| compound | case | method | remark | mixing energy relative to isostructural Ga2TeSe and Al2TeSe sheets [meV/atom] |
|---|---|---|---|---|
| Al7GaSe4Te4 | free-standing 2D crystal | MACE-MPA-0+D3(BJ) (machine-learned potential) | doubtful: the cell and its end members may not have kept one structure | -12.30 |